First-principles data

SnO2 (tetragonal, P42/mnm) with 2.08% Zr occupancy of the Sn site (5.7×10²⁰ cm⁻³), neutral dopants in a periodic supercell, undoped r2SCAN lattice parameters, without SOC | TASK on r²SCAN geometries (remark: the same calculation in HSE06 missed its lab check) | calculated change in the band gap on doping (between the host-like band edges): 0.094 eV
Si3Ge (P-4m2) with Sn on 12.5% of the Ge sites (1.5×10²¹ cm⁻³), ordered alloy, periodic array of neutral dopants, at the undoped r2SCAN lattice, no spin-orbit coupling | HSE06 on r²SCAN geometries (remark: this method missed its lab check) | calculated change in the band gap on doping (between the host-like band edges): -0.075 eV
F-43m GaAs with [Al_Ga] = 1.4×10²¹ cm⁻³ (6.25% of Ga sites), neutral dopants in a periodic supercell, undoped r2SCAN lattice parameters, without SOC | HSE06 on r²SCAN geometries (remark: this method missed its lab check) | calculated change in the band gap on doping (between the host-like band edges): 0.092 eV
1.0×10²¹ cm⁻³ Al-doped SiC (polytype 4H, P63mc, Si-site dopant fraction 2.08%), ordered neutral h-site dopants, 4 C neighbors, undoped-host lattice (r2SCAN), site sym. 3m, w/o SOC | HSE06 on r²SCAN geometries (remark: this method missed its lab check; another form is close in energy, and other methods may prefer it) | calculated change in the band gap on doping (between the host-like band edges): -0.063 eV
InP (space group F-43m) doped with 3.1×10²⁰ cm⁻³ Se occupying 1.56% of the P sublattice, neutral dopants in a periodic supercell, lattice constants fixed at the undoped r2SCAN+rVV10 values, without SOC | LAK on r²SCAN geometries (remark: the same calculation in HSE06 missed its lab check) | calculated change in the band gap on doping (between the host-like band edges): -0.025 eV
In2O3 (Ia-3) doped with yttrium to 9.5×10²⁰ cm⁻³ (3.12% of the indium sites), r2SCAN cell dimensions of the dopant-free crystal, periodic neutral dopants on 6-coordinate sites with O ligands, local point group 2, spin-orbit effects excluded | TASK on r²SCAN geometries (remark: the same calculation in HSE06 missed its lab check; another form is close in energy, and other methods may prefer it) | calculated change in the band gap on doping (between the host-like band edges): 0.113 eV
F-43m 3C-SiC with 0.926% In occupancy of the C site (4.5×10²⁰ cm⁻³), neutral dopants in a periodic supercell, undoped r2SCAN lattice parameters, without SOC | TASK on r²SCAN geometries (remark: not checked against measurements) | calculated change in the band gap on doping (between the host-like band edges): 0.071 eV
2H polytype of WSe2 (P63/mmc) with tantalum replacing 12.5% of the tungsten (2.0×10²¹ dopant atoms per cm³), neutral dopants periodically arranged in the layered bulk, cell fixed to the undoped r2SCAN+rVV10 one, spin-orbit interaction omitted | HSE06 on r²SCAN+rVV10 geometries (remark: this method missed its lab check) | calculated change in the band gap on doping (between the host-like band edges): -0.170 eV
SnO2 (P42/mnm) with Nb on 6.25% of the Sn sites (1.7×10²¹ cm⁻³), periodic array of neutral dopants, at the undoped r2SCAN lattice, no spin-orbit coupling | HSE06 on r²SCAN geometries (remark: this method missed its lab check; other states lie between the host-like edges) | calculated change in the band gap on doping (between the host-like band edges): 0.246 eV
InAs (space group F-43m) doped with 5.6×10²⁰ cm⁻³ Bi occupying 3.12% of the As sublattice, neutral dopants in a periodic supercell, lattice constants fixed at the undoped r2SCAN+rVV10 values, without SOC | HSE06 on r²SCAN geometries (remark: this method missed its lab check) | calculated change in the band gap on doping (between the host-like band edges): -0.046 eV
arsenic-doped 4H-SiC (P6_3mc) with [As_C] = 7.6×10²⁰ cm⁻³ (1.56% of that sublattice), ordered neutral h-site dopants, 4 Si neighbors, undoped-host lattice (r2SCAN), site sym. 3m, w/o SOC | LAK on r²SCAN geometries (remark: the same calculation in HSE06 missed its lab check; another form is close in energy, and other methods may prefer it) | calculated change in the band gap on doping (between the host-like band edges): -0.136 eV
0.781 at.% In-substituted Ge (Fd-3m, impurity density 3.4×10²⁰ cm⁻³), periodic neutral impurities, r2SCAN lattice of the undoped host, spin-orbit coupling neglected, conduction band minimum taken at the L point | DFT (r2SCAN) (remark: the same calculation in HSE06 missed its lab check; the band edge that is followed isn't the host's outermost in this method) | calculated change in the band gap on doping (between the host-like band edges): -0.052 eV
In2O3 (Ia-3) doped with niobium to 9.5×10²⁰ cm⁻³ (3.12% of the indium sites), r2SCAN cell dimensions of the dopant-free crystal, periodic neutral dopants on 6-coordinate sites with O ligands, local point group 2, spin-orbit effects excluded | LAK on r²SCAN geometries (remark: the same calculation in HSE06 missed its lab check; another form is close in energy, and other methods may prefer it) | calculated change in the band gap on doping (between the host-like band edges): 0.091 eV
F-43m InAs with [Zn_In] = 1.1×10²¹ cm⁻³ (6.25% of In sites), neutral dopants in a periodic supercell, lattice constants fixed at the undoped r2SCAN+rVV10 values, without SOC | LAK on r²SCAN geometries (remark: the same calculation in HSE06 missed its lab check) | calculated change in the band gap on doping (between the host-like band edges): -0.010 eV
monoclinic β polymorph of Ga2O3 (C2/m) with Ga-site Ge doping (site fraction 8.33%, dopant density 3.2×10²¹/cm³), neutral impurity under periodic boundary conditions, site surrounded by 4 O, site-symmetry group m (C_s), cell held at the undoped r2SCAN lattice, without spin-orbit coupling | HSE06 on r²SCAN geometries (remark: this method missed its lab check; another form is close in energy, and other methods may prefer it) | calculated change in the band gap on doping (between the host-like band edges): -0.547 eV
InAs (space group F-43m) doped with 5.6×10²⁰ cm⁻³ Tl occupying 3.12% of the In sublattice, neutral dopants in a periodic supercell, lattice constants fixed at the undoped r2SCAN+rVV10 values, without SOC | DFT (r2SCAN) (remark: the same calculation in HSE06 missed its lab check) | calculated change in the band gap on doping (between the host-like band edges): -0.052 eV